First-principles data

Within PBEsol, ZnMgLi2H6 (R3) (remark: doubtful: the cell and its end members may not have kept one structure) is found to have a mixing energy relative to LiMgH3 and LiZnH3 in the R3c structure of 11.42 meV per atom.